First-principles data

r²SCAN run on MgHfN₂ (space group I4₁/amd) finished: bulk modulus K = 206 GPa